Q: What does r2SCAN meta-GGA give for W substituting for Ti at the (011) twin boundary in C54 TiSi2 (0.88 at./nm² of solute, a < b < c) (remark: not checked against measurements; the solute's site lies off the boundary plane)?
A: The segregation energy at the most favorable site relative to the corresponding bulk TiSi2 site, negative if segregating is 0.09 eV.